DFT results

Task: estimate the r2SCAN+rVV10 result for substoichiometric polar Pca2_1 Hf₀.₅Zr₀.₅O₂ with uncompensated oxygen vacancies occupying 1.56% of the O sublattice ((001) film, biaxial strain ε = 0%, one quasi-random cation arrangement in a Hf₁₆Zr₁₆O₆₃ cell).
Answer: mean BEC of Hf 5.29 e, mean BEC of Zr 5.21 e and mean BEC of O -2.67 e

Q: What does r2SCAN+rVV10 give for substoichiometric polar Pca2_1 Hf₀.₂₅Zr₀.₇₅O₂ with uncompensated oxygen vacancies occupying 3.12% of the O sublattice (σ = 0, single SQS configuration, Zr₂₄Hf₈O₆₂)?
A: The mean BEC of Hf is 5.36 e, the mean BEC of Zr is 5.21 e and the mean BEC of O is -2.71 e.

Task: estimate the r2SCAN+rVV10 result for monoclinic P21/c Hf₀.₅Zr₀.₅O₂ (in-plane lattice fixed to the polar phase's (011) plane at +3% biaxial strain, most stable orientation of this phase, one Hf₁₆Zr₁₆O₆₄ special quasirandom structure).
Answer: mean BEC of Hf 5.20 e, mean BEC of Zr 5.27 e and mean BEC of O -2.62 e

Q: What does r2SCAN+rVV10 give for monoclinic Hf₀.₇₅Zr₀.₂₅O₂ (P21/c) with uncompensated O vacancies on 3.12% of O sites (σ = 0, single SQS configuration, Hf₂₄Zr₈O₆₂)?
A: The mean BEC of Hf is 5.24 e, the mean BEC of Zr is 4.66 e and the mean BEC of O is -2.63 e.